Simulation summary

Within DFT-r2SCAN, hexagonal Zn<sub>3</sub>Pt<sub>2</sub>Sr (P6/mmm, no. 191) is found to have a Pt–Zn nearest-neighbor distance of 2.60 Å and a Sr–Pt nearest-neighbor distance of 3.06 Å.
triclinic HgNa<sub>2</sub>RbF<sub>8</sub> (P-1, no. 2) was studied in DFT-r2SCAN, where its NN F–F separation equals 1.95 Å, its Hg–F nearest-neighbor distance equals 2.08 Å, its Na–F nearest-neighbor distance equals 2.26 Å and its Rb–F nearest-neighbor distance equals 2.77 Å.
trigonal SnLiKCl<sub>6</sub> (P-31c, no. 163) was studied in r2SCAN+rVV10, where its Sn–Cl nearest-neighbor distance equals 2.45 Å, its Li–Cl nearest-neighbor distance equals 2.54 Å and its K–Cl nearest-neighbor distance equals 3.08 Å.
Within r2SCAN+U, triclinic SrMo<sub>3</sub>B<sub>4</sub>O<sub>12</sub> (P1, no. 1) is found to have a B–O nearest-neighbor distance of 1.34 Å, a Mo–O nearest-neighbor distance of 1.99 Å and a Sr–O nearest-neighbor distance of 2.47 Å.
Within r2SCAN+rVV10, monoclinic Rb<sub>3</sub>CmP<sub>2</sub>S<sub>8</sub> (P2<sub>1</sub>, no. 4) is found to have a P–S nearest-neighbor distance of 2.01 Å, a Cm–S nearest-neighbor distance of 2.85 Å and a Rb–S nearest-neighbor distance of 3.27 Å.
orthorhombic Zn<sub>6</sub>La<sub>5</sub>Ca (Cmmm, no. 65) was studied in DFT-r2SCAN, where its Ca–Zn nearest-neighbor distance equals 3.19 Å and its La–Zn nearest-neighbor distance equals 3.20 Å.
orthorhombic Zn<sub>9</sub>Au<sub>2</sub>Sc<sub>3</sub> (Immm, no. 71) was studied in DFT-r2SCAN, where its NN Zn–Zn separation equals 2.41 Å, its Au–Zn nearest-neighbor distance equals 2.61 Å, its Sc–Au nearest-neighbor distance equals 2.92 Å and its Sc–Zn nearest-neighbor distance equals 2.92 Å.
monoclinic Tc<sub>2</sub>AcO<sub>8</sub>Br (C2/m, no. 12) was studied in DFT-r2SCAN, where its Tc–O nearest-neighbor distance equals 1.68 Å, its Ac–O nearest-neighbor distance equals 2.58 Å and its Ac–Br nearest-neighbor distance equals 3.09 Å.